Calculated properties

According to PBEsol on r2SCAN+rVV10 geometries, a free-standing (001) film of 6 cation layers cut from antipolar orthorhombic (Pbca) Hf0.5Zr0.5O2 (indexed on a 10.0 × 5.2 × 5.1 Å cell, Hf and Zr in alternate planes, bare, doped with 1 Sr for Hf and 1 O vacancy per 53 Å² cell, dopants in the outermost cation layer) (remark: not checked against measurements) has a ΔE_sol (host + rock-salt SrO → doped host + monoclinic HfO2) of -1.218 eV per Sr and a change in vacuum-level discontinuity on dopant incorporation (surface near the dopants minus remote surface) of -0.67 eV.

According to LDA on r2SCAN+rVV10 geometries, a slab model of the antipolar orthorhombic Pbca ZrO2 (001) surface (free-standing, 6 cation layers) (indexed on a 10.1 × 5.3 × 5.1 Å cell, bare, doped with 1 Sr for Zr and 1 O vacancy per 53 Å² cell, dopants in the outermost cation layer) (remark: not checked against measurements) has a ΔE_sol (host + rock-salt SrO → doped host + monoclinic ZrO2) of -1.072 eV per Sr and a change in vacuum-level discontinuity on dopant incorporation (surface near the dopants minus remote surface) of -0.58 eV.